DFT results

Formula	Space group	Case	Theory	Remark	Result
decomposition of adsorbed Si(CH₃)₂(OC(CH₃)(CHC(CH₃)(O))) to adsorbed acetylacetonate and adsorbed Si(CH₃)₂ on Ni(111)	-	acac: acetylacetonate	r2SCAN+rVV10//rev-vdW-DF2	not checked against measurements	reaction energy (each species adsorbed separately) 0.17 eV
Si₀.₅Ge₀.₅(100)-(2×1), with one H on each dimer atom	-	etch step (*Ge)(*GeH)(*Si)SiH + H2O(g) + H2O(g) → (*Ge)(*GeH)(*Si)Si(OH) + H2(g) + H2O(g) (H2O replacing H, with a second H2O as the proton's relay), one Si at the site coordinated before the step to H at 1.49 Å, Si at 2.36 Å and Ge at 2.40 and 2.45 Å, 1.22 nm² simulation cell	r2SCAN+rVV10	one random arrangement of the alloy	Si-O distance at the transition state (a bond that the reaction forms) 1.76 Å; O-H distance at the transition state (a bond that the reaction forms) 1.08 Å; H-H distance at the transition state (a bond that the reaction forms) 1.24 Å; O-H distance at the transition state (a bond that the reaction breaks, shorter of two) 1.09 Å; O-H distance at the transition state (a bond that the reaction breaks, longer of two) 1.39 Å; Si-H distance at the transition state (a bond that the reaction breaks) 1.66 Å
bare TiN(100)	-	reaction [C5H4N]* + Hf(NMe2)4 → NMe2* + [C5H4N]Hf(NMe2)3* (Hf(NMe2)4 = tetrakis(dimethylamido)hafnium) at a full inhibitor layer of pyridine (bound by pyridine → C5H4N* + ½ H2; 4.5 per nm²), 1.78 nm² cell, gas at 10 Pa	transition-state theory on rev-vdW-DF2//r2SCAN+rVV10	not checked against measurements; from a constrained structure, not a true saddle; with estimated vibrations	Arrhenius activation energy of the reaction from the adsorbed state (250 °C) 5.90 eV; log10 of the rate constant of the reaction from the adsorbed state in s⁻¹ (250 °C) -49.0; log10 of the reaction probability per collision (250 °C) -63.7
the gas-phase dissociation HtBu-amd⁺ → CH3C(NH)NC(CH3)3 + tBu⁺	-	parent molecule: N,N'-di-tert-butylacetamidine	ωB97M-V//ωB97X-D3(BJ)	not checked against measurements	dissociation energy at 0 K 2.54 eV
gas-phase ion-pair formation e⁻ + Mg(vinyl)Cl → Mg(vinyl)⁺ + Cl⁻ + e⁻	-	-	CCSD(T)//ωB97X-D3(BJ)	not checked against measurements	thermochemical threshold energy at 0 K 8.06 eV
Σ3 (112)[1-10] symmetric tilt grain boundary in rock-salt ZrN	-	-	PBEsol + Landauer transport	the same calculation in r2SCAN missed its lab check on pure metals' clean boundaries	specific resistance 1.47 fΩ m²; mean electron reflection probability 62.7 %; Landauer conductance per area 0.4263 ×10¹⁵ S/m²
wurtzite AlN	P63mc	Ge on Al's site, net spin 1 μB at charge 0 and 0 μB at charge -1	HISS	one charge is never the lowest (negative U); this method missed its lab check	transition level above valence band (0/-1) 4.78 eV; transition level below conduction band (0/-1) 1.84 eV
a shorted capacitor of tetragonal (P4mm) PbTiO3 (001) between Pt(001) electrodes	-	17 cation planes thick, ending in PbO, at -3% biaxial strain, fcc Pt strained to fit the film, abrupt single-domain model, planes counted from the interface that the polarization points away from	r2SCAN+rVV10	not checked against measurements	density of states at the Fermi level in cation plane 1 0.18 per eV per cation; density of states at the Fermi level in cation plane 2 0.032 per eV per cation; density of states at the Fermi level in cation plane 3 0.0053 per eV per cation; density of states at the Fermi level in cation plane 4 0.00085 per eV per cation; density of states at the Fermi level in cation plane 5 0.00014 per eV per cation; density of states at the Fermi level in cation plane 6 2.3e-05 per eV per cation
rutile GeO₂	-	N dopant on an O site (N_O)	r2SCAN with HSE06 band edges	such peaks were too low in GaN; this method missed its lab check on levels	emission peak if radiative (hole capture at charge -1) 1.33 eV
W	Im3̄m, #229	step edge parallel to [11̄0] between (110) terraces, obtained from the unreconstructed stepped (9 9 2̄) surface with single-layer steps and 14.2 Å terraces	r2SCAN+rVV10 on rescaled PBEsol geometries	such dipoles came out smaller than the few measured ones	step dipole moment per period (positive if it lowers the work function) 0.389 D
one Sc atom on free-standing monolayer h-BN with a 21.8° tilt boundary of pentagons and heptagons, with B-B bonds	-	at the transition state for passing through	r2SCAN+rVV10	-	height above the sheet's mid-plane 0.11 Å; Bader charge of Sc 1.64 e; Hirshfeld moment of Sc 0.31 μB; net spin moment 1 μB; shortest Sc-N distance 1.94 Å; shortest Sc-B distance 2.08 Å
NH3 adsorbed on Al-terminated Al3Ta(110)	-	-	rev-vdW-DF2	this method missed its lab check	adsorption energy (negative if bound) -0.86 eV
manganese at the coincidence-lattice interface between the (111) face of Cu and the (0001) face of Ti	-	substituting on the most compressed Cu site, one solute atom per 0.66 nm², matched at 4:3 surface cells, rotated by 30°, Ti strained by -0.6% and -0.6%	DFT (r2SCAN)	not checked against measurements; an idealized interface, with no sites tried inside the Ti	segregation energy from a substitutional site in bulk Cu (negative if bound) 0.02 eV
Si(100)-(2×1) with one NH₂ and one H on each dimer (NH₂ all on the same side of the row) and adsorbed PH₃	-	undissociated, 0.85 molecules/nm²	HSE06-D3//r2SCAN+rVV10	not checked against measurements	adsorption energy (negative if bound) -0.28 eV
the gas-phase reaction Sb(OEt)3 + HF → SbF(OEt)2 + EtOH	-	-	CCSD(T)//PBE0-D3(BJ)	not checked against measurements	reaction enthalpy at 298 K -28.7 kJ/mol
amorphous InGaZnO4 of low density (4.75 g/cm³)	-	Ga atom (bonded to 4 O; 2.78 Å from the defect) at interstitial H (charge -1; as a hydroxyl; nearest metals Zn at 2.6 Å, Zn at 2.6 Å, In at 2.7 Å, Ga at 2.8 Å and Ga at 3.1 Å)	DFT (r2SCAN)	not checked against measurements; a learned potential made the glass; metals trap two of the electrons, and in HSE06 such forms are almost never as stable as charge +1; without the cell's charged background, about 0.2 eV higher per unit of positive charge; with the core hole its sign may differ	initial-state Ga 1s binding-energy shift (relative to its element's mean in the defect-free film) 0.03 eV; initial-state Ga 1s binding-energy shift (relative to the same atom without the defect) -0.40 eV
BaAg2Ge2	I4/mmm	r2SCAN structure	r2SCAN + Boltzmann transport with a constant mean free path	this method missed its lab check; the bands' parts of the mean Hall coefficient nearly cancel, so unequal scattering could change even its sign	ordinary weak-field Hall coefficient at 295 K (negative if electron-like) (field along a) 0.533 ×10⁻¹⁰ m³/C; ordinary weak-field Hall coefficient at 295 K (negative if electron-like) (field along c) -0.104 ×10⁻¹⁰ m³/C; ordinary weak-field Hall coefficient at 295 K (negative if electron-like) (averaged over directions) 0.321 ×10⁻¹⁰ m³/C
4H-SiC	P63mc	interstitial H next to interstitial N, 4H polytype, charge +1, spin 1/2, about Cs symmetry, nucleus: Si with 4 C at 1.84 to 1.88 Å, 2.65 Å from the atom with the most spin, mean of 2 alike	DD-PBE0 on HSE06 geometries	-	net spin on the atom (in its Voronoi cell) 0.050 electrons
baddeleyite (ZrO₂)	-	N interstitial (Nᵢ), charge +2, spin 1/2, about C1 symmetry, nucleus: O with 3 Zr at 2.04 to 2.15 Å, 2.56 Å from the atom with the most spin	hybrid DFT (HSE06)	-	isotropic ¹⁷O hyperfine coupling a -3.73 MHz; axial ¹⁷O hyperfine coupling b (A∥ = a + 2b) -1.78 MHz; quadrupole coupling eQVzz/h of ¹⁷O -0.79 MHz; field-gradient asymmetry η 0.44; net spin on the atom (in its Voronoi cell) 0.009 electrons; net p spin on the atom (in its PAW sphere) 0.007 electrons
free pair of neutral zirconium and silver atoms	-	energetically most favorable electronic state identified	scalar-relativistic r2SCAN	-	energy of the next electron configuration found above the lowest (0.3 Å apart) 0.20 eV; energy of the next electron configuration found above the lowest (0.4 Å apart) 0.04 eV; energy of the next electron configuration found above the lowest (0.45 Å apart) 0.08 eV; energy of the next electron configuration found above the lowest (0.5 Å apart) 0.27 eV; energy of the next electron configuration found above the lowest (0.6 Å apart) 0.37 eV; energy of the next electron configuration found above the lowest (0.7 Å apart) 0.24 eV
non-crystalline Ga-Zn oxide of metal composition Ga:Zn = 5:1	-	O atom (bonded to 2 Ga and 2 Zn; 3.36 Å from the defect) at interstitial H (charge -1; as a hydroxyl; nearest metals Ga at 2.3 Å, Zn at 2.8 Å, Ga at 3.0 Å, Ga at 3.1 Å and Ga at 3.1 Å)	DFT (r2SCAN)	such values missed their lab check; a learned potential made the glass; metals trap two of the electrons, and in HSE06 such forms are almost never as stable as charge +1	quadrupole coupling C_Q of ¹⁷O 2.41 MHz; field-gradient asymmetry η 0.54
H in the core of a Σ7 (0001) twist GB in hexagonal close-packed Ru	-	interstitial solute, areal density 2.26 nm⁻²	PBEsol + Landauer transport	the same calculation in r2SCAN missed its lab check on pure metals' clean boundaries; may not be converged	specific resistance added to the clean boundary's 0.014 fΩ m²; specific resistance 0.639 fΩ m²; mean electron reflection probability 51.7 %; Landauer conductance per area 0.8093 ×10¹⁵ S/m²
gas-phase dissociative electron attachment e⁻ + Si(OMe)3(OtBu) → Si(OMe)3 + OtBu⁻	-	-	B2GP-PLYP-D3(BJ)//ωB97X-D3(BJ)	not checked against measurements	thermochemical threshold energy at 0 K 3.61 eV
amorphous SiO₂ surface with an OH density of 4.1 nm⁻²	-	reaction O-H* + Mo(cht)(CO)3 → O-Mo(CO)3(cht·H)* (Mo(cht)(CO)3 = tricarbonyl(cycloheptatriene)molybdenum) at a full inhibitor layer of butylphosphonic acid (bound by BuPO3H2 + OH* → PC4H10O3* + H2O; 3.4 per nm²), less one molecule per cell,, 1.45 nm² supercell, gas pressure 10 Pa	transition-state theory on optB88-vdW//r2SCAN+rVV10	not checked against measurements; one patch of a glass that a learned potential made; the slab has a lower form; with estimated vibrations	log10 of the rate constant of the reaction from the adsorbed state in s⁻¹ (250 °C) 1.5